Formula; Method; Incremental adsorption energy per atom for the last O atoms [eV]; Integral adsorption energy per O atom [eV]
oxygen on Pt_ML/Ir(111) exposed to 30 L O2 at 400 K; BEEF-vdW (VASP); -0.546; -0.474
O on W(110) exposed to 30 L O2 at 400 K; r2SCAN (VASP); -4.25; -4.28
O on Mo(110) exposed to 20 L O2 at 250 K; the mean of r2SCAN and BEEF-vdW; -3.22; -3.82
O on Ru(0001) exposed to 13 L O2 at 600 K; the mean of r2SCAN and BEEF-vdW; -2.26; -2.55